* tetragonal HfZrMoPt (P4mm, tetragonal): r²SCAN cell volume per atom 18.2 Å³/atom
* monoclinic K₄H₂ClBr (P2/m, monoclinic), biaxial ε_∥ = +3%, (001) plane: r²SCAN+D4 cell volume per atom 29.1 Å³/atom
* rhombohedral Zn₂Ga₂O₅ (R3m, rhombohedral), biaxial ε_∥ = -1.5%, (101̄0) plane: r²SCAN cell volume per atom 10.8 Å³/atom
* monoclinic KGaSe₂ (C2/c, monoclinic): GGA-PBEsol cell volume per atom 29.2 Å³/atom